DFT results

We ran r2SCAN+D3(BJ) on ordered In₀.₇₅Ga₀.₂₅Se [No. 6] and found that its a is 6.856 Å, its cell length b is 3.951 Å, its length of lattice vector c is 8.629 Å, its calculated density is 5.379 g/cm³, its mean nearest-neighbour (NN) spacing is 2.569 Å and its β (conventional cell) is 105.4 deg.

When Al₃Cu₈ [No. 12] is calculated with r²SCAN, the a is 8.253 Å, the cell length b is 3.560 Å, the length of lattice vector c is 9.394 Å and the β (conventional cell) is 104.8 deg.

When chromium replacing silver (CrAg) in delafossite silver indium oxide [No. 166] (7.69% Cr doping) is calculated with r²SCAN, the a is 3.285 Å, the length of lattice vector c is 18.93 Å, the average distance from the dopant site to its 2 nearest neighbors is 1.988 Å and the relative change in mean atomic volume is -0.084 %.

We ran HSE on VIn₂ZnO₆ [No. 1] and found that its a is 5.200 Å, its cell length b is 5.311 Å and its length of lattice vector c is 5.588 Å.

When vanadium replacing titanium in Ti₃N [No. 167] (1 out of 24) is calculated with r²SCAN, the a is 5.120 Å, the length of lattice vector c is 14.45 Å, the average distance from the dopant site to its 2 nearest neighbors is 2.006 Å and the relative change in mean atomic volume is -0.743 %.

We ran HSE on Sr₂CN₂ClBr [No. 8] and found that its a is 9.782 Å, its cell length b is 4.310 Å, its length of lattice vector c is 7.484 Å and its β (conventional cell) is 97.26 deg.

We ran r²SCAN on In₅Au₃Sb [No. 44] and found that its a is 4.665 Å, its cell length b is 14.04 Å, its length of lattice vector c is 6.646 Å, its calculated density is 9.819 g/cm³, its mean nearest-neighbour (NN) spacing is 2.838 Å and its closest atom–atom distance is 2.813 Å.

We ran r²SCAN on Mg6RhAg [C2/m] and found that its a is 6.474 Å, its cell length b is 6.508 Å and its length of lattice vector c is 7.968 Å.

When Au substituting for Zn in MoZn6 [Fm-3m] (1 in 24) is calculated with r²SCAN, the a is 7.655 Å, the average distance from the dopant site to its 10 nearest neighbors is 2.724 Å and the relative change in mean atomic volume is 0.873 %.

When Hf4FeNiAs2 [Pm] is calculated with r²SCAN, the a is 5.276 Å, the cell length b is 3.660 Å, the length of lattice vector c is 7.501 Å, the calculated density is 11.84 g/cm³, the mean nearest-neighbour (NN) spacing is 2.516 Å and the mean nearest-neighbour (NN) distance of hafnium for a coordination number of 7 is 2.773 Å.

When antimony replacing copper (SbCu) in SnCu₃ [No. 194] (1 out of 18) is calculated with r²SCAN, the a is 5.720 Å, the length of lattice vector c is 4.215 Å, the average distance from the dopant site to its 12 nearest neighbors is 2.870 Å and the relative change in mean atomic volume is 6.627 %.

When CoRuHf₄ [No. 123] is calculated with r²SCAN, the a is 3.215 Å, the length of lattice vector c is 10.52 Å, the calculated density is 13.36 g/cm³, the mean nearest-neighbour (NN) spacing is 2.777 Å and the mean nearest-neighbour (NN) distance of cobalt for a coordination number of 8 is 2.767 Å.

When cadmium replacing indium (CdIn) in ordered In₀.₂₅Ga₀.₇₅P₀.₇₅Sb₀.₂₅ [No. 6] (1 out of 4) is calculated with r²SCAN, the a is 7.019 Å, the cell length b is 4.027 Å, the length of lattice vector c is 7.098 Å, the average distance from the dopant site to its 4 nearest neighbors is 2.559 Å and the relative change in mean atomic volume is -0.480 %.

When Rb substituting for K in K2Ag2GeSe4 [Fddd] (1 in 8) is calculated with r²SCAN, the a is 6.654 Å, the cell length b is 13.91 Å, the average distance from the dopant site to its 17 nearest neighbors is 3.929 Å and the relative change in mean atomic volume is 1.132 %.

When germanium replacing antimony (GeSb) in half-Heusler RuZrSb (1 out of 8) is calculated with r²SCAN, the a is 6.292 Å, the average distance from the dopant site to its 4 nearest neighbors is 2.696 Å and the relative change in mean atomic volume is -1.049 %.

We ran r²SCAN on Pd₅Pt₄Ge₄ [No. 87] and found that its a is 10.04 Å, its length of lattice vector c is 3.947 Å, its calculated density is 13.39 g/cm³, its mean nearest-neighbour (NN) spacing is 2.514 Å and its closest atom–atom distance is 2.488 Å.